| formula | space group | functional | result |
|---|---|---|---|
| ordered BaGa0.5Al3.5 | P-4m2, No. 115 | r2SCAN | unscreened Drude plasma frequency ħω_p 3.73 eV; smallest principal value of unscreened ħω_p 1.96 eV; ħω of the lowest plasmon 11.85 eV; solar absorptivity of the opaque material 40 %; light transmittance τ_v of a 10 nm layer 13 %; spectral width of the indefinite-permittivity range 0.00 eV |
| Na3HfV2Se6 | C2/m | r2SCAN | principal EFG component V_zz at the Hf site 6.76 ×10²¹ V/m²; asymmetry parameter of the electric field gradient at Hf 0.04; magnitude of C_Q(Hf) 551 MHz; frequency of the uppermost Hf NQR line 118 MHz; principal EFG component V_zz at the V site -4.55 ×10²¹ V/m²; asymmetry parameter of the electric field gradient at V 0.63 |
| La4AuSn | P2_1/m, No. 11 | r2SCAN | Sn magnetic moment -0.03 μ_B |
| Ba2Cu2Te2S | C2/m, No. 12 | r²SCAN+rVV10 | C44 21.1 GPa; C55 24.4 GPa; C66 20.0 GPa; C15 5.0 GPa; C25 5.7 GPa; C35 -4.1 GPa |
| Sc3MnRh4 | P4/mmm | r2SCAN | position of the reflectivity dip 410 nm; reflectance at the dip 34 % |
| CsFePuCl6 | C2 | r²SCAN+U+rVV10 shifted to the HSE06 gap | refractive index (589 nm, 3° from c) 1.62; index of refraction for b-polarized light (589 nm) 1.65; refractive index at 589 nm nearly normal to the bc plane 1.65 |
| LaPt2CuAl | I-4m2 | r2SCAN | Drude plasma frequency 5.01 eV; √⟨v_F²⟩ 6.74 ×10⁵ m/s; interconnect figure of merit ρλ 13.6 ×10⁻¹⁶ Ω m²; smallest principal plasma frequency 4.24 eV; ħω_p (max) 5.35 eV; product of bulk resistivity and mean free path (ρ_0λ) along the optimal axis 11.9 ×10⁻¹⁶ Ω m² |
| Sc2PtGa | P2_1/m, No. 11 | r2SCAN | ε_2^inter(0.5 eV) 33; ε_2^inter(0.75 eV) 32; ε_2^inter(1 eV) 34; ε_2^inter(1.25 eV) 31; ε_2^inter(1.5 eV) 28; ε_2^inter(2 eV) 17 |
| Eu2Mo3O12 | C2/c | r2SCAN | E_above_hull 0.0 meV per atom; cohesive energy of the solid 5.77 eV atom⁻¹; density 5.50 g/cc |
| BiAuOS | C2/m | r2SCAN | C46 3.1 GPa |
| Ni10GaB3 | Fm-3m, No. 225 | r2SCAN | density of states at the Fermi level 0.52 per eV per atom |
| In2TiO3 | Pnma, No. 62 | r²SCAN+U | atomic volume 17.9 Å3/atom |